1. Ti(HBr)NBr3 adsorbed on N/Ti-terminated TiN(100): rev-vdW-DF2 length of the Ti–N bond in the adsorbed state 1.75 Å